| Formula | Symmetry | Case | Method | Electronic density of states near the Fermi level (within about 0.4 eV) [states/eV per atom] |
|---|---|---|---|---|
| Pt2PdAu9 | P4/mmm | neutral Au-on-Pt antisite, 24-atom cell | DFT-PBEsol | 0.368 |
| PdAu4In2 | Cmmm | Ag substituting for In, 1 in 8 | MS-B86bl | 0.348 |